Calculated properties

| Formula | Space group | Case | Method | Remark | Result |
|---|---|---|---|---|---|
| gas-phase proton-transfer reaction Pt(NH₂)₂F₄ + NH₃ → Pt(NH₂)₃F₃ + HF | - | - | ωB97X-D3(BJ) | - | length of the reacting H–N bond in the second reactant 1.01 Å; Mayer's bond order for the reacting hydrogen-nitrogen bond in the second-listed reactant 1.00 |
| β-ZrF₄(100) carrying one extra ZrF₄ formula unit | - | reaction Zr* + 4 F* + 2 CH3COOH(g) → ZrF2(CH3COO)2(g) + 2 HF(g) at the added Zr atom (originally bonded to 6 F), cell area 1.54 nm² | HSE06-D3(BJ)//r2SCAN+rVV10 | r2SCAN+rVV10 missed its lab check on which materials etch | total reaction energy per atom removed 1.85 eV |
| Si₂H₆ on Cl-precovered Ir(111) (7.8 Cl/nm²) | - | A = 1.03 nm² | rev-vdW-DF2 | this method missed its lab check on clean surfaces; the layer rearranges into a higher form than its reference, and a lower one may exist; a pose with a barely broken bond is lower; an adsorbed state may be short-lived; it may split as it lands; the search may have missed a lower arrangement of the layer | energy of adsorption (negative = exothermic) -0.62 eV |
| excess fluorine atom in a-W₃₆Si₁₄N₅₀ | - | results from individual cells averaged | r2SCAN | not checked against measurements; the glass itself settled at a site, which makes this unsure; a most stable site has a host atom moved to another place, and a lower one may have been missed; a cell of the glass isn't fully settled; a learned potential made the glass | ΔE_ZPE for the solution energy at the most stable site from F₂(g) 0.03 eV |
| Al₃Ti | I4/mmm | (Hᵢ + V_Ti) complex, Al3Ti-type structure | r2SCAN | - | Ω_rel (supercell size: 256 sites) -0.3 Å³; separation between the defect atom and its nearest Al neighbour 1.87 Å; separation between the H defect and the vacancy center 1.98 Å; QTAIM charge of the H defect atom -1.15 e |
| TaN | P6̄m2 | point defect Brᵢ, ground-state configuration, Br kicks out N and occupies its site, 6 N + 6 Ta neighbours, host N off lattice sites, μ_Br from Br₂(g) | r2SCAN+rVV10 on rescaled r2SCAN geometries | not checked against measurements; the small cell strains the interstitial, raising its energy | solution energy E_sol excluding zero-point energy 11.69 eV; zero-point-corrected dissolution energy (zero-point term from r²SCAN) 11.74 eV |
| α-cristobalite SiO2(101) with 4.9 single silanols per nm² | - | band of the O-H stretch of hydrogen-bonded OH bonded to Hf and Si (one mode per cell) at the reacting site before the step O-HfCl3* + H2Se → O-HfCl2(SeH)* + HCl (earlier: HfCl4 binds at O-H and loses Cl as HCl), 1.6 nm² cell | rev-vdW-DF2 | - | average length of the stretching bonds 0.990 Å |
| P63mc phase of ZnO incorporating 1.2×10²¹ Re atoms per cm³ in place of 2.78% of its Zn atoms | - | periodic neutral doping, host r2SCAN lattice, site symmetry 1, without spin-orbit coupling | HSE06 on r2SCAN geometries | not checked against measurements; another form is close in energy, and other methods may prefer it | mean energy of the lowest minority-spin Re d level in the conduction band above the valence band edge 4.59 eV; Ed,min − EV for the lowest minority-spin Re d level in the conduction band 4.02 eV; E_top − E_VBM of the lowest minority-spin Re d resonance in the conduction band 5.01 eV; filling of the lowest minority-spin Re d level in the conduction band 0.0 %; Re contribution to the lowest Re d level in the conduction band, minority-spin channel 57 % |
| bare Co(0001) | - | O atom (bonded to 2 H, and to Co of the surface) of intact adsorbed H2O, coverage 1.19 per nm² | PBEsol ΔSCF on r2SCAN+rVV10 geometries | - | O 1s core-level binding energy (CLBE, Fermi-level reference, aligned to one measured peak) 533.18 eV |
| cubic La2O3 | Ia-3 | In on La's site, on the 8a site with 6 O neighbours at a mean 2.45 Å | HSE06 | - | minimum stable charge q_min -2 e |
| reaction HCOOH* → HCO* + OH* on Rh(211) precovered with 1.7 hfac per nm² | - | 1.78 nm² cell, hfac: hexafluoroacetylacetonate | r2SCAN+rVV10//rev-vdW-DF2 | the same calculation in rev-vdW-DF2 missed its lab check on clean surfaces' barriers; the layer has a lower arrangement that the search missed; the search may have missed a lower arrangement of the layer; the slab's lower magnetic state isn't used | ETS − EIS, with the adsorbed reactant as initial state 0.79 eV; ETS − E(separately adsorbed products) 1.30 eV |
| one H₂O added to a-In-Ga-O (In:Ga = 1:5), either as a molecule or as 2 OH | - | at a site beside a void where it rests at charge 0 as two hydroxyls, with O bonded to Ga at 1.97 Å, Ga at 2.12 Å, and O bonded to Ga at 1.93 Å, In at 2.17 Å, Fermi level at the conduction band minimum, against water vapour | r2SCAN | a learned potential made the glass; not checked against measurements, and a related check on crystals missed; without dispersion; one site in one model | ΔEf (charge 0) -1.17 eV |
| hexagonal GaN | - | (Fe_Ga + Fᵢ) complex, spin magnetic moments of 4 and 5 μB in charge states 0 and -1, respectively | HISS | the same atoms are lower as another defect; such barriers missed their lab check, and real ones can be far lower | classical electron capture barrier at charge 0 from the configuration coordinate diagram 1.59 eV; Marcus-theory energy barrier to electron capture, initial charge 0 2.37 eV; Marcus barrier for valence-band hole capture by the -1 charge state 0.02 eV |
| the aqueous reaction HOCl + GeH(SiH3)3 → HCl + Ge(OH)(SiH3)3 | - | undissociated molecules at 1 mol/L in pure water, no explicit solvent | LC-ωPBE-D3(BJ)/SMD//B3LYP-D4 | checked against only a few measurements | ΔrG(25 °C) -259.4 kJ/mol |
| OH adsorbed on a MnP-type RhSi(011) slab (axes b < a < c), Si-terminated and precovered with 12.6 Si per nm² | - | A = 1.58 nm² | rev-vdW-DF2 | the surface itself rearranges; the layer rearranges into a higher form than its reference, and a lower one may exist; the search may have missed a lower arrangement of the layer | shortest interfacial O–Si bond, adsorbate O to surface Si 1.68 Å; intramolecular O–H bond length of the adsorbed species 0.98 Å |
| EtSH adsorbed on amorphous Ta2O5 with 4.7 OH per nm² | - | molecularly adsorbed at 0.79 per nm² | r2SCAN+rVV10 | one small patch, and a learned potential made the glass; the surface is metastable, as it has a lower form | closest bonding distance of adsorbate S to surface Ta 2.86 Å; largest adsorption-induced change in S-C bond length 0.011 Å |
| (111)-oriented polar orthorhombic HfO₂ (space group Pca2_1) between short-circuited (0001)-oriented ruthenium electrodes | - | 6 cation planes thick, hcp Ru strained to fit the film, abrupt single-domain model, polarization counted from cubic fluorite, with 1/2 F added for each outermost cation at its top interface, polarized toward the top interface | TASK on r2SCAN+rVV10 geometries | the same calculation in HSE06 missed its lab check | EC − EF at the interface that the polarisation points away from 2.69 eV; n-type SBH (polarization into the interface) 2.77 eV; hole barrier height for polarization directed away from the interface 3.20 eV; Schottky barrier for holes ΦBp (P toward the contact) 3.11 eV |
| zinc-blende GaAs | F-43m | Rh on Ga's site, in its lowest form at each charge | DD-r2SCAN | - | relaxation volume in charge state +1 with the Fermi level at the valence band maximum -2.3 Å³; relaxation volume for q = +1, EF at the CBM 15.9 Å³; biaxial strain coefficient of the defect formation energy ((001) plane, tensile positive), lowest value over all orientations, charge state +1, Fermi energy at the valence-band edge -22 meV/%; (dE_f/dε_∥)_max over orientations, (001) biaxial strain, tension positive, q = +1, EF = E_VBM 30 meV/%; strain derivative of the defect formation energy for uniaxial stress along [110] (tensile strain positive), charge state +1, EF at the VBM, minimum over defect orientations -46 meV/%; upper limit over orientations of the formation energy vs. tensile strain slope, uniaxial stress along [110], charge +1, Fermi energy at the valence band edge 25 meV/% |
| clean TiN(100) surface | - | B atom (in B2H5; bonded to 4 H and B) of the adsorbed product of the step B2H6 → H* + B2H5* (B2H6 dissociates at its B-H bond), θ = 0.86 nm⁻² | PBEsol ΔSCF on r2SCAN+rVV10 geometries | its lab check passed, but had no case like this; the product may have lower forms | B 1s core-level binding energy (CLBE, Fermi-level reference, aligned to one measured peak) 189.78 eV |
| second saddle point on the aqueous H₂O₂ oxidation pathway of the Si-Ge bond of Si(GeH₃)(OH)₂-GeH₃, a cluster model of SiGe | - | 4 further explicit waters, etchant at 1 mol/L, multistep oxidation; at this point: Ge-O forms, Si-Ge breaks, O-O breaks and 2 H transfers | ωB97M-V/SMD//B3LYP-D4 | - | WBI(Si–Ge_leaving) 0.63; partial charge on the central Si from IAO population analysis 1.29 e; leaving Ge atom charge (IAO) 0.08 e |
| w-AlN | - | point defect Fe_Al, charge 0, spin 5/2, about C3v symmetry, nucleus: Al with 4 N at 1.88 to 1.90 Å, 3.12 Å from the atom with the most spin, mean of 9 alike | PBEsol on HSE06 geometries | - | quadrupole coupling constant CQ(²⁷Al) 1.72 MHz; spin density integrated over the atom's Voronoi cell 0.015 electrons |
| rhombohedral LaAlO₃ | - | point defect N_O, spin state with total moment 0 μB for defect charge +3 and 1 μB for defect charge +2, metastable form of the defect at charge +2 | DD-r2SCAN | it has rearranged away from the named sites; one charge is never the lowest (negative U); such values missed their lab check | Franck–Condon relaxation energy in charge state +3 after a vertical transition from charge state +2 1.42 eV; Huang–Rhys factor on the q = +3 potential energy surface, starting from the q = +2 structure 41; ħΩ (charge +3, +3/+2 configuration coordinate) 30 meV; ħΩ (charge +2, +3/+2 configuration coordinate) 30 meV; photoluminescence linewidth at 0 K for recombination of a valence-band hole with the defect in charge state +2 0.56 eV |
| ordered Hf₀.₅Zr₀.₅O₂ | Pc | (Al_Hf + La_Zr) complex, polar orthorhombic phase, Hf and Zr in alternate (001) planes, charge -1, spin 1/2, about C1 symmetry, nucleus: La with 8 O at 2.32 to 2.75 Å, part of the defect, 2.5 Å from the atom with the most spin | HSE06 | this charge is never the stable one; the isotropic part lacks core polarization | smallest-magnitude principal value of the ¹³⁹La hyperfine tensor 23.4 MHz; principal ¹³⁹La hyperfine coupling of second-largest magnitude 23.8 MHz; largest-magnitude principal value of the ¹³⁹La hyperfine tensor 77.5 MHz |
| non-crystalline In–Ga–Zn oxide with [In]:[Ga]:[Zn] = 2:1:3 | - | Ga atom (bonded to 4 O at 1.81 to 1.86 Å), defect-free, melt-quenched sample 5 | HSE06 on r2SCAN geometries | such values missed their lab check; a learned potential made the glass | ⁷¹Ga quadrupolar coupling constant C_Q 19.3 MHz |